First-principles data

## ordered Sn0.75Ge0.25SSe (space group P222)
MN15-L results
hole mass (harmonic mean over directions): 2.888 m_e

## Cd2Th (space group P6/mmm), (10-11) face, t_film = 8.0 Å
GGA-PBEsol results
density of states within about 0.2 eV of the Fermi level: 0.922 states/eV per atom

## ordered Zr0.4Ti0.6C (space group Immm), tantalum-for-titanium substitution (site 2 of 2), 1 of 15 replaced
r²SCAN results
density of states within about 0.4 eV of the Fermi level: 0.151 states/eV per atom

## Al2CuNi3 (space group P4/mmm), neutral nickel vacancy (next to 8 Al and 6 Ni), 24 atoms per supercell
SCAN+rVV10 results
remark: doubtful: the average over energy may be far from the value at the Fermi level itself, and can even change the other way
density of states within about 0.4 eV of the Fermi level: 0.439 states/eV per atom

## NiBa2O4 (space group I4/mmm), neutral oxygen vacancy (next to 1 Ni), 35 atoms per supercell
r²SCAN results
density of states within about 0.4 eV of the Fermi level: 0.504 states/eV per atom

## zinc aluminate spinel (space group Fd-3m), ruthenium-for-aluminum substitution, 1 of 8 replaced
DD-r2SCANH results
calculated widest gap near the Fermi level: 4.276 eV
calculated gap between filled and empty levels: 4.276 eV
net spin moment of the cell: 1 μB
largest spin moment on one atom: 0.891 μB

## PtAg2, (10-11) film, about 11 Å thick ({511} on the underlying cubic axes), with Au for the outermost Ag
HSE results
density of states within about 0.2 eV of the Fermi level: 0.294 states/eV per atom

## CoPS (cobalt phosphosulfide) (space group P2_1/c), (010) face, t_film = 13.4 Å
SG4 results
electron affinity: 4.81 eV

## IrTa (space group P4/mmm)
HSE results
calculated band gap: 0.00 eV

## Cu5Se2O (space group P2_1/m), iodine-for-selenium substitution, 1 of 8 replaced
DFT-LDA results
remark: doubtful: it includes the strain energy of another functional's geometry
substitution energy: -0.26 eV

## La4Bi2AsN2 (space group C2/m)
HSE results
density of states within about 0.4 eV of the Fermi level: 0.252 states/eV per atom

## Sc6SbAs3S2 (space group P-1), yttrium-for-scandium substitution (next to 3 As, 2 S and 1 Sb), 1 of 18 replaced
PET-OMAD-S (machine-learned potential) results
substitution energy: -0.24 eV

## AlCu4 (space group P2_13)
GGA-PBEsol results
density of states within about 0.4 eV of the Fermi level: 0.285 states/eV per atom

## PtGeS (space group Pca21), (100) surface, 5.9 Å film
MVS results
electron affinity: 4.45 eV

## AlIn2NAs2 (space group I-4m2), (100) face, t_film = 4.0 Å
DFT-LDA results
electron affinity: 4.52 eV

## ZrLiCsF6 (space group P312), (11-20) face, t_film = 8.2 Å
HSE results
ionization potential: 8.46 eV

## VP4 (vanadium tetraphosphide), (001) slab, slab thickness of about 8 Å
r²SCAN results
calculated band gap: 0.00 eV

## Sc5SiS4 (space group I4/m), (110) face, t_film = 17.5 Å
r²SCAN results
work function: 2.65 eV

## NiCu4ZnSe8 (space group R3m)
r²SCAN results
formation energy: -0.14 eV per atom

## AuIrHf4 (space group P4/mmm), (110) face, t_film = 9.1 Å
MS1 results
density of states within about 0.2 eV of the Fermi level: 0.749 states/eV per atom

## Cu4Ni2Y (space group I4/mmm)
mBEEF results
remark: doubtful: it includes the strain energy of another functional's geometry
formation energy: -0.17 eV per atom

## GaCu2Y3Mg3 (space group P31m), neutral gallium-on-yttrium antisite, 27 atoms per supercell
r²SCAN results
density of states within about 0.4 eV of the Fermi level: 0.617 states/eV per atom

## CsLaTe2 (space group R3m)
r2SCAN+SOC results
hole mass (harmonic mean over directions): 0.587 m_e

## ZnTi6Te2 (space group P-62m), neutral titanium vacancy (11-fold site), 27 atoms per supercell
MN15-L results
density of states within about 0.4 eV of the Fermi level: 0.686 states/eV per atom

## ordered Rb2Cd0.5Zn0.5Sn (space group C2/m), silver-for-zinc substitution, 1 of 4 replaced
HSE results
remark: doubtful: it includes the strain energy of another functional's geometry
substitution energy: 0.50 eV

## InBi (indium bismuthide) (space group P4/nmm), manganese-for-indium substitution, 1 of 16 replaced
r2SCAN+rVV10 results
remark: doubtful
density of states within about 0.4 eV of the Fermi level: 0.378 states/eV per atom

## Ni3Co3GeSi5 (space group Pmm2)
r²SCAN results
reflectance at 589 nm: 48.38 %
refractive index at 589 nm: 3.559
extinction coefficient at 589 nm: 2.607
refractive index at 193 nm: 1.978
extinction coefficient at 193 nm: 2.737

## InTi2Hf3 (space group Cmmm), (010) face, t_film = 6.6 Å
SOGGA results
density of states within about 0.2 eV of the Fermi level: 2.092 states/eV per atom

## Sc2Y3 (space group R-3m), neutral yttrium-on-scandium antisite, 35 atoms per supercell
HSE results
density of states within about 0.4 eV of the Fermi level: 1.303 states/eV per atom

## Ta2AlLaO8 (space group Cm), neutral tantalum vacancy (site 2 of 2), 48-atom cell, μi = μi(pure element)
MACE-MPA-0+D3(BJ) (machine-learned potential) results
formation energy: 12.04 eV

## Sn2Ta (space group P6_422)
HSE results
calculated band gap: 0.00 eV

## Cu6Mg6Ca (space group P6/mmm), neutral calcium-on-magnesium antisite (14-fold site), 39-atom cell, μi = μi(pure element)
PET-MAD-S 1.6 (machine-learned potential) results
formation energy: 0.32 eV